Simulation summary

With DFT (r2SCAN), we obtain for rhombohedral In3Pd3Mg (R-3m) an electronic density of states near the Fermi level (within about 0.4 eV) of 0.385 states/eV per atom.
Calculations on rhombohedral GaIn4AsSb4 (R3m) with DFT (r2SCAN) yield an electronic density of states near the Fermi level (within about 0.4 eV) of 0.052 states/eV per atom.
Calculations on a neutral La interstitial in LaPt3Sn (P4mm) (30-atom cell) with hybrid DFT (HSE06) yield an electronic density of states near the Fermi level (within about 0.4 eV) of 0.384 states/eV per atom.
With hybrid DFT (HSE06), we obtain for Ba6Pt2PdAu (R3) an electronic density of states near the Fermi level (within about 0.4 eV) of 0.523 states/eV per atom.
Calculations on tetragonal GaTiMg2 (P4/mmm) with HSE03 yield an electronic density of states near the Fermi level (within about 0.4 eV) of 0.465 states/eV per atom.
With hybrid DFT (HSE06), we obtain for a Ca dopant on a Mg site (Ca_Mg) in tetragonal Pd3La2MgAs4 (P-4m2) (1 out of 4) an electronic density of states near the Fermi level (within about 0.4 eV) of 0.263 states/eV per atom.
With r2SCAN+SOC, we obtain for the neutral Mo vacancy (V_Mo) in cubic NiMo3 (Pm-3n) (supercell size: 32 atoms) an electronic density of states near the Fermi level (within about 0.4 eV) of 1.035 states/eV per atom.
Calculations on a Pd dopant on a Co site (Pd_Co) in CsCl-type CoSi (1 out of 16) with DFT (PBEsol) yield an electronic density of states near the Fermi level (within about 0.4 eV) of 0.701 states/eV per atom, a spin polarisation of the electronic states near the Fermi level of -31.26 % and a maximum local spin moment of 0.550 μB.
Calculations on triclinic W4TaS8Se2 (P1) with GFN1-xTB (tight binding) (remark: doubtful: the average over energy may be far from the value at the Fermi level itself, and can even change the other way) yield an electronic density of states near the Fermi level (within about 0.4 eV) of 0.395 states/eV per atom.
With HSE12s, we obtain for the neutral Sb vacancy (V_Sb) (site 1 of 2) in hexagonal ScSb (P63/mmc) (supercell size: 32 atoms) an electronic density of states near the Fermi level (within about 0.4 eV) of 0.248 states/eV per atom.
Calculations on a neutral Bi vacancy in Pt2BiSe3 (R-3m) (48-atom cell) with r2SCAN+D3(BJ) yield an electronic density of states near the Fermi level (within about 0.4 eV) of 0.383 states/eV per atom.
With DFT (PBEsol), we obtain for the neutral In vacancy (V_In) (6-fold site) in orthorhombic In3Cs (F222) (supercell size: 24 atoms) (remark: doubtful: a label or description may not fit the structure that was computed) an electronic density of states near the Fermi level (within about 0.4 eV) of 0.377 states/eV per atom.
Calculations on Cs2NaWF6 (Fm-3m) with SOGGA (remark: doubtful: the average over energy may be far from the value at the Fermi level itself, and can even change the other way) yield an electronic density of states near the Fermi level (within about 0.4 eV) of 0.836 states/eV per atom.
Calculations on the neutral Co vacancy (Vac_Co) in cubic CoRuVMg (F-43m) (supercell size: 32 atoms) with hybrid DFT (HSE06) (remark: doubtful: the average over energy may be far from the value at the Fermi level itself, and can even change the other way) yield an electronic density of states near the Fermi level (within about 0.4 eV) of 0.255 states/eV per atom.
Calculations on a Mo dopant on a Ta site (Mo_Ta) in tetragonal Ta2Si (I4/mcm) (1 out of 16) with r2SCAN+D3(BJ) yield an electronic density of states near the Fermi level (within about 0.4 eV) of 0.560 states/eV per atom.
With DFT (PBEsol), we obtain for Ti2Pt3Ni3 (Pmmm) (remark: doubtful: the average over energy may be far from the value at the Fermi level itself, and can even change the other way) an electronic density of states near the Fermi level (within about 0.4 eV) of 0.585 states/eV per atom.
With r2SCAN+rVV10, we obtain for Mo substituting for Ta in Ba2TiTaO6 (Fm-3m) (1 in 4) an electronic density of states near the Fermi level (within about 0.4 eV) of 0.158 states/eV per atom and a maximum local spin moment of 1.569 μB.
With DFT-LDA, we obtain for tetragonal Ni3Si (I4/mmm) an electronic density of states near the Fermi level (within about 0.4 eV) of 0.933 states/eV per atom.
With HSE12, we obtain for tetragonal PdPt4Ru (P4/mmm) (remark: doubtful: the cells may be in different spin or electronic states, so their differences needn't come from the stated change) an electronic density of states near the Fermi level (within about 0.4 eV) of 0.804 states/eV per atom.
Calculations on TiTaCo2AlNi3 (Pmm2) with DFT (r2SCAN) yield an electronic density of states near the Fermi level (within about 0.4 eV) of 0.584 states/eV per atom.
Calculations on a Cl dopant on a P site (Cl_P) (site 2 of 2) in triclinic Y6P3TeSe2 (P-1) (1 out of 9) with MS0 yield an electronic density of states near the Fermi level (within about 0.4 eV) of 0.335 states/eV per atom.
With DFT (r2SCAN), we obtain for a Ta dopant on a Zr site (Ta_Zr) in tetragonal GaPtZr4 (I422) (1 out of 16) an electronic density of states near the Fermi level (within about 0.4 eV) of 0.988 states/eV per atom.
With DFT (r2SCAN), we obtain for Sc2BiTe (R3m) an electronic density of states near the Fermi level (within about 0.4 eV) of 0.592 states/eV per atom.
Calculations on Pt substituting for Ir in V2Ru3Ir3 (P-6m2) (1 in 9) with hybrid DFT (HSE06) yield an electronic density of states near the Fermi level (within about 0.4 eV) of 0.703 states/eV per atom.
With hybrid DFT (HSE06), we obtain for the neutral O vacancy (V_O) (next to 3 Y and 1 Zr) in rhombohedral ZrY6O12 (R-3) (supercell size: 38 atoms) an electronic density of states near the Fermi level (within about 0.4 eV) of 0.517 states/eV per atom.
Calculations on the neutral La vacancy (V_La) (next to 4 La and 12 Pd) in monoclinic CuPd8La3 (Cm) (supercell size: 36 atoms) with hybrid DFT (HSE06) yield an electronic density of states near the Fermi level (within about 0.4 eV) of 0.319 states/eV per atom.
Calculations on YRhPdIn (F-43m) with N12 yield an electronic density of states near the Fermi level (within about 0.4 eV) of 0.627 states/eV per atom.
With DFT (r2SCAN), we obtain for a neutral In-on-Ti antisite (In_Ti) (11-fold site) in tetragonal Ga2InTi5 (I4/mcm) (supercell size: 32 atoms) an electronic density of states near the Fermi level (within about 0.4 eV) of 1.058 states/eV per atom.
With DFT (r2SCAN), we obtain for a neutral Y-on-Mg antisite (Y_Mg) in tetragonal Sn2YMg (I-42m) (supercell size: 32 atoms) an electronic density of states near the Fermi level (within about 0.4 eV) of 0.276 states/eV per atom.
Calculations on Sc4Pd2AgIn (R-3m) with r2SCAN+D3(BJ)-ATM+SOC yield an electronic density of states near the Fermi level (within about 0.4 eV) of 0.705 states/eV per atom.
With hybrid DFT (HSE06), we obtain for a neutral vanadium-on-Al antisite in tetragonal AlCuV (I4mm) (supercell size: 27 atoms) an electronic density of states near the Fermi level (within about 0.4 eV) of 0.425 states/eV per atom.
Calculations on tetragonal Nb5SiAs2 (I4/mcm) with hybrid DFT (HSE06) yield an electronic density of states near the Fermi level (within about 0.4 eV) of 0.421 states/eV per atom.